Simulation summary

Crystal & Symmetry & System & Theory & Result \\
\hline
Si & Fd$\bar{3}$m & ordered alloy with In substituting for 1 of 16 Si atoms, neutral Si$_{15}$In supercell, space group F$\bar{4}$3m, (111)[11$\bar{2}$] shear, all other stress components relaxed & r2SCAN meta-GGA & strain energy at 1.4% shear strain 0.5 meV/atom; strain energy at 3.5% shear strain 2.9 meV/atom; strain energy at 7% shear strain 11.9 meV/atom; strain energy at 10.5% shear strain 27.4 meV/atom; strain energy at 14% shear strain 48.8 meV/atom; strain energy at 17.5% shear strain 74.8 meV/atom \\
GaAs & F-43m & in compression along [100], other stresses relaxed & r2SCAN meta-GGA & strain energy at 12% compressive strain 79.7 meV/atom; strain energy at 14% compressive strain 105.9 meV/atom; strain energy at 16% compressive strain 134.4 meV/atom; strain energy at 18% compressive strain 164.7 meV/atom; strain energy at 20% compressive strain 196.2 meV/atom; strain energy at 22% compressive strain 228.4 meV/atom \\